| crystal | case | functional | remark | d_TS(Rh-O), breaking bond [Å] | rigid-slab imaginary frequency at the first-order saddle point, given as a positive number [cm-1] | transition-state net Bader charge of the adsorbate [e] | ZPE correction to E_a,fwd [eV] |
|---|---|---|---|---|---|---|---|
| reaction Rh(acac)(cod)* → Rh(cod)* + acac* on Rh(111) precovered with 2.5 CH3 per nm² | 1.57 nm² cell, acac: acetylacetonate, cod: 1,5-cyclooctadiene | rev-vdW-DF2 | the layer rearranges into a higher form than its reference, and a lower one may exist; the search may have missed a lower arrangement of the layer; DFT didn't follow the whole path | 2.42 | 58 | -0.40 | -0.04 |